Task: estimate the r²SCAN+rVV10 on rev-vdW-DF2 geometries result for an ordered monolayer of the amine C4H11N (R-NH2 → RNH2*, R = butyl) on bare Ti(0001) (4.49 molecules per nm², 1 per cell) (remark: not checked against measurements; r2SCAN+rVV10's magnetism here may be an artefact).
Answer: work function of the uncoated surface 4.62 eV

Task: estimate the optB88-vdW on rev-vdW-DF2 geometries result for an ordered monolayer of the thiol C12H26S (R-SH → RS* + ½ H2, R = dodecyl) on adsorbate-free Nb(110) surface (surface density 3.72 molecules per nm², 2 in each cell) (remark: not checked against measurements; noisy by about 0.05 eV).
Answer: work function of the uncoated surface 4.71 eV

Task: estimate the optB88-vdW on rev-vdW-DF2 geometries result for an ordered monolayer of the carboxylic acid C11H5F17O2 (R-COOH → RCOO* + ½ H2, R = 1H,1H,2H,2H-perfluorodecyl) on bare Au(111) (2.29 molecules per nm², 1 per cell) (remark: not checked against measurements; noisy by about 0.05 eV; without the herringbone reconstruction).
Answer: work function of the uncoated surface 5.50 eV

Q: What does r²SCAN+rVV10 on rev-vdW-DF2 geometries give for an ordered monolayer of the phosphonic acid C11H26NO3P (R-PO(OH)2 → RPO3H* + ½ H2, R = 11-aminoundecyl) on bare Al(111) (3.63 molecules per nm², 1 per cell) (remark: not checked against measurements)?
A: The work function of the uncoated surface is 4.17 eV.

Q: What does optB88-vdW on rev-vdW-DF2 geometries give for an ordered monolayer of the sulfonic acid C6H6O3S (R-SO3H → RSO3* + ½ H2, R = phenyl) on adsorbate-free Rh(111) surface (surface density 4.02 molecules per nm², 2 in each cell) (remark: not checked against measurements; noisy by about 0.05 eV)?
A: The work function of the uncoated surface is 5.45 eV.

Task: estimate the optB88-vdW on rev-vdW-DF2 geometries result for an ordered monolayer of the carboxylic acid C13H26O2 (R-COOH → RCOO* + ½ H2, R = dodecyl) on uncoated RuAl(110) substrate (surface density 3.19 molecules per nm², 2 in each cell) (remark: not checked against measurements; r2SCAN+rVV10's magnetism here may be an artefact; noisy by about 0.05 eV).
Answer: work function of the uncoated surface 4.92 eV

Q: What does optB88-vdW on rev-vdW-DF2 geometries give for an ordered monolayer of the alcohol C8H18O (R-OH → RO* + ½ H2, R = octyl) on adsorbate-free Ni(111) surface (surface density 5.5 molecules per nm², 2 in each cell) (remark: not checked against measurements; noisy by about 0.05 eV)?
A: The work function of the uncoated surface is 5.39 eV.

Q: What does r²SCAN+rVV10 on rev-vdW-DF2 geometries give for an ordered monolayer of the alcohol C12H26O (R-OH → RO* + H*, R = dodecyl, H* on a surface anion) on uncoated RuO2(110) substrate (surface density 2.55 molecules per nm², 1 in each cell) (remark: not checked against measurements; r2SCAN+rVV10's magnetism here may be an artefact)?
A: The work function of the uncoated surface is 5.61 eV.

Q: What does rev-vdW-DF2 give for an ordered monolayer of the thiol C6H6S (R-SH → RS* + ½ H2, R = phenyl) on adsorbate-free Cu(110) surface (surface density 4.46 molecules per nm², 2 in each cell) (remark: not checked against measurements)?
A: The work function of the uncoated surface is 4.72 eV.

Task: estimate the optB88-vdW on rev-vdW-DF2 geometries result for an ordered monolayer of the carboxylic acid C9H18O2 (R-COOH → RCOO* + ½ H2, R = octyl) on adsorbate-free Pt(111) surface (surface density 3.75 molecules per nm², 1 in each cell) (remark: not checked against measurements; noisy by about 0.05 eV).
Answer: work function of the uncoated surface 6.00 eV

Q: What does optB88-vdW on rev-vdW-DF2 geometries give for an ordered monolayer of the phosphonic acid C7H9O3P (R-PO(OH)2 → RPO3H* + ½ H2, R = benzyl) on adsorbate-free Co(0001) surface (surface density 3.81 molecules per nm², 2 in each cell) (remark: not checked against measurements; noisy by about 0.05 eV)?
A: The work function of the uncoated surface is 5.23 eV.

Task: estimate the optB88-vdW on rev-vdW-DF2 geometries result for an ordered monolayer of the amine C18H39N (R-NH2 → RNH2*, R = octadecyl) on adsorbate-free Ag(111) surface (surface density 4.63 molecules per nm², 1 in each cell) (remark: not checked against measurements; noisy by about 0.05 eV).
Answer: work function of the uncoated surface 4.78 eV

Task: estimate the r²SCAN+rVV10 on rev-vdW-DF2 geometries result for an ordered monolayer of the alkyne C10H18 (R-C≡CH → RCC* + ½ H2, R = octyl) on adsorbate-free Ir(111) surface (surface density 4.49 molecules per nm², 2 in each cell) (remark: not checked against measurements).
Answer: work function of the uncoated surface 5.64 eV

Task: estimate the optB88-vdW on rev-vdW-DF2 geometries result for an ordered monolayer of the carboxylic acid C7H6O2 (R-COOH → RCOO* + ½ H2, R = phenyl) on clean Ta-terminated θ-TaN(0001) (surface density 3.84 molecules per nm², 2 in each cell) (remark: not checked against measurements; noisy by about 0.05 eV).
Answer: work function of the uncoated surface 5.26 eV

Q: What does optB88-vdW on rev-vdW-DF2 geometries give for an ordered monolayer of the phosphonic acid C6H7O3P (R-PO(OH)2 → RPO3H* + ½ H2, R = phenyl) on bare ZrN(100) (3.82 molecules per nm², 2 per cell) (remark: not checked against measurements; noisy by about 0.05 eV)?
A: The work function of the uncoated surface is 2.70 eV.

Task: estimate the optB88-vdW on rev-vdW-DF2 geometries result for an ordered monolayer of the thiol C6H6S (R-SH → RS* + ½ H2, R = phenyl) on adsorbate-free Re(0001) surface (surface density 3.81 molecules per nm², 2 in each cell) (remark: not checked against measurements; noisy by about 0.05 eV).
Answer: work function of the uncoated surface 5.25 eV